Compound & Case & Theory & E_form [eV per atom] \\
\hline
BiOBr & ultrathin sheet & SevenNet-0 (machine-learned potential) & -1.23 \\